DFT results

Calculations on the band of the Si-O stretch of OH bonded to Si (mixed with the bend of OH bonded to Si; motion of the slab's own bonds; 7 modes per cell) at the reacting site before the step O-SiMe3* + WF6 → O-WF5* + SiMe3F (earlier: SiMe3(NMe2) binds at O-H and loses NMe2 as HNMe2) on OH-terminated α-cristobalite SiO2(101) with 4.9 single Si-OH groups per nm² (1.6 nm² per periodic cell) with rev-vdW-DF2 (remark: not checked against measurements) yield an infrared intensity (per cell, field normal to the surface) of 490 km/mol.